Simulation summary

| Compound | Symmetry | System | Method | Remark | Result |
|---|---|---|---|---|---|
| Ba₂O₃Zn | C2/c | Mn at the Zn position, 1 of 4 replaced | r2SCAN+rVV10 | - | total magnetic moment per cell 5 μ_B |
| CrH₅Rb₂ | P4/mmm | Ni at the Cr position, 1 of 4 replaced | rev-vdW-DF2 | not the ground state | total magnetic moment per cell 10 μ_B; maximum local spin moment 3.031 μ_B |